Simulation summary

Calculations on the formation of 2 OH* from H$_{2}$O* and O* on the Ru(10$\bar{1}$5) facet with rev-vdW-DF2 (remark: the barrier may be too low, as DFT didn't follow the whole path) yield a transition-state O–H bond length for the bond being broken of 1.22 Å, a d(H–O) at the transition state for the incipient bond of 1.23 Å, a ν‡ (magnitude of the imaginary frequency, fixed slab) of 942 cm-1, a net adsorbate charge at the transition state from Bader analysis of -0.94 e and a zero-point energy contribution to the forward activation barrier of -0.10 eV.
Calculations on CH$_{2}$OH* ⟶ HCHO* + H* at the Al-terminated (110) facet of γ-phase TiAl with rev-vdW-DF2 yield a transition-state O–H bond length for the bond being broken of 1.32 Å, a ν‡ (magnitude of the imaginary frequency, fixed slab) of 1317 cm-1, a net adsorbate charge at the transition state from Bader analysis of -1.54 e and a zero-point energy contribution to the forward activation barrier of -0.20 eV.
Calculations on the decomposition of surface-bound CH$_{3}$CH(CH$_{3}$)OH to surface-bound CH$_{3}$CH(CH$_{3}$)O and hydrogen adatom on Ir(111) with rev-vdW-DF2 yield a transition-state O–H bond length for the bond being broken of 1.46 Å, a ν‡ (magnitude of the imaginary frequency, fixed slab) of 874 cm-1, a net adsorbate charge at the transition state from Bader analysis of -0.14 e and a zero-point energy contribution to the forward activation barrier of -0.23 eV.
Calculations on the CH$_{3}$OH + Br → CH$_{3}$O + HBr reaction with all species adsorbed on Mo(111) with rev-vdW-DF2 yield a transition-state O–H bond length for the bond being broken of 3.10 Å, a d(H–Br) at the transition state for the incipient bond of 1.45 Å, a ν‡ (magnitude of the imaginary frequency, fixed slab) of 182 cm-1, a net adsorbate charge at the transition state from Bader analysis of -0.56 e and a zero-point energy contribution to the forward activation barrier of -0.15 eV.
With rev-vdW-DF2, we obtain for the decomposition of surface-bound CH$_{3}$C(CH$_{3}$)OH to surface-bound CH$_{3}$C(CH$_{3}$)O and hydrogen adatom on Cu(111) a transition-state O–H bond length for the bond being broken of 1.26 Å, a ν‡ (magnitude of the imaginary frequency, fixed slab) of 1137 cm-1, a net adsorbate charge at the transition state from Bader analysis of 0.20 e and a zero-point energy contribution to the forward activation barrier of -0.23 eV.
Calculations on the elementary step acac* + H$_{2}$O* -> Hacac* + OH* on the Ni(111) surface (Hacac: acetylacetone (enol), acac: acetylacetonate) with rev-vdW-DF2 yield a transition-state O–H bond length for the bond being broken of 1.20 Å, a d(O–H) at the transition state for the incipient bond of 1.22 Å, a ν‡ (magnitude of the imaginary frequency, fixed slab) of 696 cm-1, a net adsorbate charge at the transition state from Bader analysis of -1.01 e and a zero-point energy contribution to the forward activation barrier of -0.12 eV.
With rev-vdW-DF2, we obtain for the reaction COH* → CO* + H* on Ni/Si-terminated NiSi(010) (axes b < a < c) a transition-state O–H bond length for the bond being broken of 1.36 Å, a ν‡ (magnitude of the imaginary frequency, fixed slab) of 1392 cm-1, a net adsorbate charge at the transition state from Bader analysis of -1.56 e and a zero-point energy contribution to the forward activation barrier of -0.17 eV.
Calculations on N(CH$_{3}$)$_{2}$(a) + CH$_{3}$OH(a) → HN(CH$_{3}$)$_{2}$(a) + CH$_{3}$O(a) on a W(110) surface with rev-vdW-DF2 yield a transition-state O–H bond length for the bond being broken of 0.99 Å, a d(N–H) at the transition state for the incipient bond of 2.35 Å, a ν‡ (magnitude of the imaginary frequency, fixed slab) of 115 cm-1, a net adsorbate charge at the transition state from Bader analysis of -0.52 e and a zero-point energy contribution to the forward activation barrier of -0.01 eV.
Calculations on breaking of the H–O bond of surface-bound OH, giving H* and O*, on Rh(211) predosed to 7.5 O per nm² (1.07 nm² of surface per periodic cell) with rev-vdW-DF2 yield a transition-state O–H bond length for the bond being broken of 1.49 Å, a ν‡ (magnitude of the imaginary frequency, fixed slab) of 1185 cm-1, a net adsorbate charge at the transition state from Bader analysis of -0.60 e and a zero-point energy contribution to the forward activation barrier of -0.22 eV.
Calculations on dissociation of adsorbed H$_{2}$O into OH* and H* on Si-terminated t-MoSi$_{2}$(112) (tetragonal) with rev-vdW-DF2 yield a transition-state O–H bond length for the bond being broken of 1.27 Å, a ν‡ (magnitude of the imaginary frequency, fixed slab) of 1214 cm-1, a net adsorbate charge at the transition state from Bader analysis of -0.45 e and a zero-point energy contribution to the forward activation barrier of -0.16 eV.
With rev-vdW-DF2, we obtain for the formation of CO* and an adsorbed hydrogen atom from COH* on silicon-terminated C49-type TiSi$_{2}$(021) (Miller indices for a < c < b) a transition-state O–H bond length for the bond being broken of 1.25 Å, a ν‡ (magnitude of the imaginary frequency, fixed slab) of 1216 cm-1, a net adsorbate charge at the transition state from Bader analysis of -1.32 e and a zero-point energy contribution to the forward activation barrier of -0.17 eV.
With rev-vdW-DF2, we obtain for the formation of MoO$_{2}$(NH)* and H* from MoO(NH)(OH)* on the Mo/N-terminated β-Mo$_{2}$N(001) slab (remark: the program warned about an electronic state) a transition-state O–H bond length for the bond being broken of 1.28 Å, a ν‡ (magnitude of the imaginary frequency, fixed slab) of 1397 cm-1, a net adsorbate charge at the transition state from Bader analysis of -1.19 e and a zero-point energy contribution to the forward activation barrier of -0.19 eV.
Calculations on the elementary step CHOH* → HCO* + H* on the Si-terminated (011) surface of PtSi (axes b < a < c) with rev-vdW-DF2 yield a transition-state O–H bond length for the bond being broken of 1.43 Å, a ν‡ (magnitude of the imaginary frequency, fixed slab) of 706 cm-1, a net adsorbate charge at the transition state from Bader analysis of -0.48 e and a zero-point energy contribution to the forward activation barrier of -0.17 eV.
With rev-vdW-DF2, we obtain for the elementary step COOH* → CO$_{2}$* + H* on the Si-terminated (011) surface of IrSi (axes b < a < c) a transition-state O–H bond length for the bond being broken of 1.32 Å, a ν‡ (magnitude of the imaginary frequency, fixed slab) of 1223 cm-1, a net adsorbate charge at the transition state from Bader analysis of -0.75 e and a zero-point energy contribution to the forward activation barrier of -0.19 eV.
Calculations on H$_{2}$O(a) + I(a) → HI(a) + OH(a) on Al$_{3}$Ti(110) (Al-terminated) with rev-vdW-DF2 yield a transition-state O–H bond length for the bond being broken of 1.47 Å, a d(H–I) at the transition state for the incipient bond of 1.78 Å, a ν‡ (magnitude of the imaginary frequency, fixed slab) of 290 cm-1, a net adsorbate charge at the transition state from Bader analysis of -0.92 e and a zero-point energy contribution to the forward activation barrier of -0.15 eV.
Calculations on CHOH(a) → HCO(a) + H(a) on TiN(100)-N/Ti with rev-vdW-DF2 yield a transition-state O–H bond length for the bond being broken of 1.25 Å, a ν‡ (magnitude of the imaginary frequency, fixed slab) of 1311 cm-1, a net adsorbate charge at the transition state from Bader analysis of -0.14 e and a zero-point energy contribution to the forward activation barrier of -0.13 eV.